Calculated properties

When Ru(CH3C(CH)C(CH2)CH3)(CO)3* → Ru(CO)3* + CH3C(CH)C(CH2)CH3* on Ru(0001) is calculated with rev-vdW-DF2 (remark: this method puts whole depositions too far uphill), the surface reaction energy ΔE, each adsorbate in its own cell is -0.63 eV.
We ran RPBE//rev-vdW-DF2 on the dissociation of adsorbed CH3C(CH3)NH into adsorbed CH3C(CH3)N and H on Mo(321) (remark: not checked against measurements) and found that its surface reaction energy ΔE, each adsorbate in its own cell is -0.47 eV.